Computed values

Crystal & Symmetry & System & Theory & Remark & Result \\
\hline
ordered Hg$_{0.2}$Zn$_{0.8}$S$_{0.6}$Se$_{0.4}$ & No. 160 & - & LAK & - & electron effective mass 0.19 electron masses \\
Zn$_{6}$S$_{5}$Se & No. 115 & +3% [110] uniaxial strain & Stillinger-Weber (force field) & - & energy relative to the unstrained cell 3.392 meV/atom; uniaxial stress, positive in tension 1.810 GPa \\
KCuO & No. 216 & - & MACE-MPA-0 (machine-learned potential) & - & lowest optical phonon at the zone centre (negative if imaginary) 47.57 cm⁻¹ \\
lead titanate & No. 38 & - & DFT (r2SCAN) & - & calculated band gap 2.21 eV \\
P$_{4}$As & No. 139 & - & MACE-MPA-0 (machine-learned potential) & - & volume 17.7 Å³ per atom \\
ordered InTe$_{0.75}$S$_{0.25}$ & No. 65 & - & PET-MAD-S 1.6 (machine-learned potential) & - & formation energy -0.43 eV per atom \\
CrNbAs$_{2}$Cl$_{2}$ & No. 10 & - & DFT (PBEsol) & - & volume 19.0 Å³ per atom \\
ordered Mg$_{0.5}$Zn$_{0.5}$SnO$_{3}$ & No. 146 & - & DFT (PBEsol) & - & electron effective mass 0.24 electron masses \\
ordered Cd$_{0.5}$Hg$_{0.5}$S$_{0.5}$Se$_{0.5}$ & No. 160 & +0.8% [0001] uniaxial strain & DFT (PBEsol) & - & lattice constant a 4.225 Å; lattice constant c 20.88 Å; density 6.546 g/cm³; mean distance to the nearest neighbour 2.563 Å; shortest distance from S to its first shell of neighbours 2.531 Å; longest distance from S to its first shell of neighbours 2.571 Å \\
CoNiCuSn & P21/m & -1.5% uniaxial strain along [001] & DFT (PBE) & - & density of states within about 0.2 eV of the Fermi level 0.964 states/eV per atom; spin polarisation near the Fermi level -49.09 %; largest spin moment on one atom 1.215 μB; energy relative to the unstrained cell 1.416 meV/atom; uniaxial stress, positive in tension -2.323 GPa \\
ZrSSe & P3m1 & - & PET-OMat-S+D3(BJ) (machine-learned potential) & - & shear modulus (Hill average) 27.12 GPa; Young's modulus (Hill average) 66.71 GPa; elastic constant C11 123.2 GPa; elastic constant C12 30.32 GPa; elastic constant C13 13.75 GPa; elastic constant C33 49.53 GPa \\
GeTaCSn & Pmm2 & - & optB86b-vdW & doubtful: it includes the strain energy of another functional's geometry & formation energy 0.55 eV per atom \\
K$_{2}$OsCl$_{5}$Br & No. 107 & +3% biaxial strain in (001), no Poisson relaxation & DFT (PBE) & - & mean distance to the nearest neighbour 2.653 Å; shortest distance from Cl to its first shell of neighbours 2.354 Å; longest distance from Cl to its first shell of neighbours 2.360 Å \\
AuPdIn & No. 194 & lattice parameters set to AuCuIn values & DFT (PBEsol) & - & density of states within about 0.2 eV of the Fermi level 0.314 states/eV per atom \\
scandium aluminate & No. 146 & ε$_{biax}$ = -0.5% in the (0001) plane & rigid-ion Morse (force field) & - & energy relative to the unstrained cell 0.716 meV/atom; mean in-plane stress, positive in tension -2.293 GPa \\
Co3Ir & P4/mmm & - & DFT (PBEsol) & - & volume 11.4 Å³ per atom \\
CrFeAs$_{2}$ & No. 164 & - & DFT (LDA) & - & density of states within about 0.2 eV of the Fermi level 0.709 states/eV per atom; mean Fermi velocity 3.150 10⁵ m/s; spin polarisation near the Fermi level 34.11 %; largest spin moment on one atom 2.247 μB \\
K$_{5}$CuSe$_{3}$ & No. 189 & +1.5% biaxial strain in (0001), no Poisson relaxation & DFT (PBEsol) & - & mean distance to the nearest neighbour 2.879 Å; shortest distance from Se to its first shell of neighbours 2.405 Å; longest distance from Se to its first shell of neighbours 2.405 Å \\
β-silicon nitride & - & P = 6 GPa & DFT (PBEsol) & - & change in volume -2.338 % \\
Lu2ScInN4 & I-4m2 & -2.25% biaxial strain in the (110) plane & RPBE & - & volume 12.9 Å³ per atom \\
Sr$_{2}$TiRuO$_{6}$ & No. 87 & ε$_{biax}$ = +1.6% in the (001) plane & DFT (PBEsol) & doubtful & mean in-plane stress, positive in tension 5.804 GPa; spin polarisation near the Fermi level -44.14 % \\
LuGa$_{3}$O$_{6}$ & No. 146 & - & DFT (PBE) & - & volume 11.0 Å³ per atom \\
ruthenium diboride & No. 59 & ε$_{biax}$ = +0.8% in the (001) plane & MACE-MPA-0 (machine-learned potential) & - & lowest optical phonon at the zone centre (negative if imaginary) 142.8 cm⁻¹ \\
ordered Sn$_{0.25}$Ge$_{0.25}$Si$_{0.5}$O$_{2}$ & No. 6 & - & HSE06@PBE & - & calculated smallest direct gap 4.303 eV \\